DFT results

formula & symmetry & functional & field gradient Vzz (Mn) [×10²¹ V/m²] & field gradient's asymmetry (Mn) & quadrupole coupling size (Mn) [MHz] & highest NQR line (Mn) [MHz] & field gradient Vzz (Fe) [×10²¹ V/m²] & field gradient's asymmetry (Fe) \\
\hline
MnFePd$_{6}$ & P4/mmm & r2SCAN & 0.24 & 0.00 & 1.95 & 0.585 & -0.26 & 0.00 \\